Computed values

CsPdS3U (No. 63) was studied in r2SCAN+rVV10, where its enthalpy of formation equals -1.47 eV atom⁻¹.
LaPu2I6 (C2/m) was studied in r2SCAN+rVV10, where its 5d orbital population per La atom (occupied states) equals 2.0, its 4f orbital population per La atom (occupied states) equals 0.2, its lanthanum 4f band centre (filled states only, Fermi level at zero) equals -3.00 eV, its 6d orbital population per Pu atom (occupied states) equals 2.0, its 5f orbital population per Pu atom (occupied states) equals 5.6 and its plutonium 5f band centre (filled states only, Fermi level at zero) equals -0.95 eV.
Within DFT-r2SCAN, AgSe3Ta (No. 63) is found to have a nearest-neighbour Ag–Se distance of 2.54 angstrom and a nearest-neighbour Ta–Se distance of 2.67 angstrom.
B2CrHf (No. 38) was studied in DFT-r2SCAN, where its modulus of elasticity in shear equals 182 GPa, its tensile modulus equals 435 GPa, its Poisson's ratio equals 0.19, its density equals 9.97 g/cm^3, its bulk modulus equals 237 GPa and its universal elastic anisotropy index equals 0.21.